First-principles data

Calculations on KBH4 (P42/nmc) with r²SCAN yield an ε_∞ (r2SCAN) of 2.28.